[RPBE//r2SCAN+rVV10] silver (111) surface, bare before adsorption, with 4.6 × 10¹⁴ F atoms/cm² adsorbed, reaction F(g) → F(surface), periodic surface cell, 0.86 nm² in area (remark: r2SCAN+rVV10 missed its lab check): integral reaction energy at this coverage, averaged from zero coverage = -3.18 eV
[RPBE//r2SCAN+rVV10] AlN(10-10), starting from the clean surface, with 4.3 N per nm² each exchanged for 3 F, reaction N(surface) + 3 HF(g) → 3 F(surface) + NH3(g), periodic surface cell, 0.93 nm² in area (remark: not checked against measurements; a rebuilt layer, which a real surface needn't reach): mean ΔE_rxn from 3.2 nm⁻² up to this coverage = -3.72 eV
[rev-vdW-DF2//r2SCAN+rVV10] GaN(0001), with NH2 on three in four of the top Ga atoms and NH3 on the rest, after replacing 8.6 NH2 per nm² by Br, reaction NH2(surface) + 1/2 Br2(g) → Br(surface) + 1/2 N2(g) + H2(g), 1.05 nm² cell (remark: not checked against measurements; a rebuilt layer, which a real surface needn't reach; the polar slab has an unscreened field): integral reaction energy at this coverage, averaged from zero coverage = -0.21 eV
[r2SCAN+rVV10] clean (100) surface of cubic TaN after uptake of 7.8 F atoms/nm², reaction HF(g) → F(surface) + 1/2 H2(g), periodic surface cell, 0.77 nm² in area (remark: not checked against measurements; r2SCAN+rVV10's magnetism here may be an artefact; the starting surface has a lower form): integral reaction energy at this coverage, averaged from zero coverage = -1.96 eV